Calculated properties

Formula; Space group; Case; Functional; Remark; Eigenvalue of A(²⁹Si) closest to zero [MHz]; Middle principal silicon-29 HFC value by magnitude [MHz]; ²⁹Si HF tensor principal value Aii (largest in magnitude) [MHz]
zincblende Si0.5Ge0.5; F-43m, No. 216; Si vacancy, an ordered alloy, charge +1, spin 1/2, about C3v symmetry, nucleus: Si with 4 Ge at 2.40 Å, 4.68 Å from the atom with the most spin, mean of 3 alike; hybrid DFT (HSE06); "sensitive to the k-mesh; the isotropic part lacks core polarization"; 2.34; 3.09; 3.41
diamond cubic Si; Fd-3m, No. 227; interstitial Ta, charge +2, spin 3/2, about Td symmetry, nucleus: Si with 4 Si at 2.35 to 2.44 Å and 1 Ta at 2.79 Å, 2.79 Å from the atom with the most spin, mean of 6 alike; hybrid DFT (HSE06); "sensitive to the k-mesh; the isotropic part lacks core polarization"; 2.78; 3.51; -11.5
beta-Si3N4; P63/m; interstitial Si, charge -1, spin 1/2, about Cs symmetry, nucleus: Si with 4 N at 1.72 to 1.80 Å, 2.84 Å from the atom with the most spin, mean of 2 alike; hybrid DFT (HSE06); the isotropic part lacks core polarization; -5.83; -6.62; -7.51
quartz (SiO2); P3221, No. 154; Ga at the Si position, charge 0, spin 1/2, about C1 symmetry, nucleus: Si with 4 O at 1.60 to 1.63 Å, 3.53 Å from the atom with the most spin; hybrid DFT (HSE06); "HSE06, which gave the structure, may spread the hole too far; the isotropic part lacks core polarization"; 1.89; 3.07; 3.21